Computed values

r²SCAN predicts that VCa2O4F (#14) has a mass per unit volume of 3.15 g cm⁻³ and an E_coh per atom of 5.96 eV per atom. r²SCAN+rVV10 gives GeSi2Te5 (P21/c) a mass per unit volume of 4.99 g cm⁻³, an E_coh per atom of 3.32 eV per atom and a DOS at the Fermi level of 0.08 per eV per atom. r²SCAN+rVV10 gives Sc2SiSe5 (#12) a mass per unit volume of 4.36 g cm⁻³, an E_hull (compound itself excluded from the hull) of 34 meV per atom and an E_coh per atom of 4.73 eV per atom. r²SCAN+U predicts that TiNiBaO4 (#139) has a mass per unit volume of 5.81 g cm⁻³ and an E_hull (compound itself excluded from the hull) of 177 meV per atom. r²SCAN predicts that Cs4NaPbNS3 (P-1) has a mass per unit volume of 4.02 g cm⁻³, an E_hull (compound itself excluded from the hull) of 73 meV per atom, an E_coh per atom of 2.99 eV per atom and a DOS at the Fermi level of 0.12 per eV per atom. r²SCAN gives VNb4N6 (#188) a mass per unit volume of 7.09 g cm⁻³, an E_hull (compound itself excluded from the hull) of 13 meV per atom, an E_coh per atom of 6.64 eV per atom and a DOS at the Fermi level of 0.22 per eV per atom. r²SCAN gives AlMoYC (#2) a mass per unit volume of 5.71 g cm⁻³, an E_hull (compound itself excluded from the hull) of 27 meV per atom, an E_coh per atom of 5.68 eV per atom and a DOS at the Fermi level of 0.53 per eV per atom. r²SCAN predicts that samarium monosulphide (#225) has a mass per unit volume of 6.67 g cm⁻³, an E_hull (compound itself excluded from the hull) of -78 meV per atom and a DOS at the Fermi level of 0.44 per eV per atom. In experiments on it, the density is 5.69 g/cm³. r²SCAN+U gives Ti3SrO4 (#63) a mass per unit volume of 4.54 g cm⁻³ and an E_hull (compound itself excluded from the hull) of 93 meV per atom. r²SCAN+rVV10 gives SnGeSiS6 (#14) a mass per unit volume of 3.24 g cm⁻³, an E_hull (compound itself excluded from the hull) of 16 meV per atom and an E_coh per atom of 3.96 eV per atom. r²SCAN+U gives NiAgY2O5 (#12) a mass per unit volume of 5.49 g cm⁻³ and an E_hull (compound itself excluded from the hull) of 131 meV per atom. r²SCAN predicts that SnGe2 (#147) has a mass per unit volume of 5.45 g cm⁻³, an E_hull (compound itself excluded from the hull) of 61 meV per atom, an E_coh per atom of 3.61 eV per atom and a DOS at the Fermi level of 0.16 per eV per atom.